First-principles data

According to dielectric-dependent r2SCAN hybrid on r2SCAN geometries, substitutional Pt on the Si site at the 90° Shockley partial dislocation in Si (Fd3̄m, no. 227) (Burgers vector 1/6⟨112⟩, line along ⟨110⟩, glide plane (111), core structure: glide set, with the single-period reconstruction, one defect per 15.4 Å of line) (remark: the same calculation in r2SCAN missed its lab check) has an Eb to the dislocation (q = 0, Eb > 0 attractive) of 1.61 eV.
At the HSE06 on r2SCAN geometries level, Cu_Si at the Si core of the basal-plane 90° Shockley partial dislocation in CSi (P6₃mc, no. 186) (4H polytype, Burgers vector 1/3⟨1-100⟩, line along ⟨11-20⟩, glide plane (0001), core structure: glide set, with the single-period reconstruction, one defect per 12.3 Å of line) (remark: the same calculation in r2SCAN missed its lab check in Si) shows a defect–dislocation binding energy at EF = EV + 0.76 eV, positive for attraction of 3.60 eV and a defect–dislocation binding energy at EF = EV + 2.61 eV, positive for attraction of 2.19 eV.
At the DFT (r2SCAN) level, O on As's site at the Ga core of the Lomer edge dislocation in GaAs (F-43m) (Burgers vector 1/2⟨110⟩, line along ⟨110⟩, glide plane (001), core structure: 5/7 ring, one defect per 16.0 Å of line) (remark: this method missed its lab check in Si; includes the potential of a charged line, which depends on the cell; the crystal between the cell's cores is strongly sheared) shows a defect–dislocation binding energy at EF = EV + 0.24 eV, positive for attraction of 1.84 eV and a defect–dislocation binding energy at EF = EV + 0.37 eV, positive for attraction of 1.84 eV.